Cu₂CoRhO₄ (copper cobalt rhodium oxide) [C2/m] was studied in DFT-HSE06, where its theoretical band gap equals 2.21 eV. Within DFT-r2SCAN, Zn₂InBO₃Br₂ [R32] is found to have a theoretical band gap of 2.96 eV. Within DFT-HSE06, CsIBrF [P4mm] is found to have a theoretical band gap of 2.54 eV. Within DFT-HSE06, Cs₄AuCl₃ (cesium gold chloride) [P4/mmm] is found to have a theoretical band gap of 3.32 eV. HfCuKTeS₂ [Cmcm] was studied in DFT-HSE06, where its theoretical band gap equals 0.47 eV. albite (AlNaSi₃O₈) was studied in DFT-HSE06, where its theoretical band gap equals 6.87 eV. Cu2Au7HgAlO2 [P3m1] was studied in r²SCAN+rVV10, where its theoretical band gap equals 0.00 eV. Within DFT-r2SCAN, NaNbMoO₆ (sodium niobium molybdenum oxide) [P2₁] is found to have a theoretical band gap of 2.29 eV.